CrF<sub>5</sub>Fe [P-1]; r²SCAN+U; average Bader volume of Fe: 10.7 Å3; average Bader volume of Cr: 7.3 Å3; average Bader volume of F: 14.1 Å3